Calculated properties

[r²SCAN+U] magnesium manganese vanadium oxide Mg14MnVO16 (space group P4/mmm, no. 123): dω/dP of the highest-frequency phonon = 3.5 cm-1/GPa, γi of the highest-frequency mode = 0.92, lowest mode Grüneisen parameter γi, excluding modes below 50 cm-1 = 0.35, bulk modulus = 167 GPa
[r²SCAN] lithium tantalum oxide LiTaO2 (space group P63/mmc, no. 194): F_vib(50 K) = 70 meV/atom, F_vib(100 K) = 69 meV/atom, F_vib(200 K) = 63 meV/atom, F_vib(298 K) = 50 meV/atom, F_vib(600 K) = -24 meV/atom, F_vib(1000 K) = -179 meV/atom